With PBEsol, we obtain for CdHg₄STe₄ in Imm2 a shear modulus (VRH average) of 13.99 GPa, a Young's modulus E in the Hill approximation of 38.01 GPa, a polycrystalline Poisson's ratio ν (Hill average) of 0.359, a v_L (polycrystal) of 2.914 km s⁻¹, a v_t (polycrystal) of 1.368 km s⁻¹ and a θ_D from the mean sound velocity of 143.9 K.

Calculations on ordered In₀.₆Al₀.₄As in R3m with PBEsol yield a computed min. direct gap of 0.204 eV.

Calculations on RuRhZnSn in F4̄3m with HISS yield a computed energy gap of 0.00 eV.

Calculations on TiW₂Nb₃C₃ in R3 with HSE12 yield a volume per atom of 13.0 Å³/atom.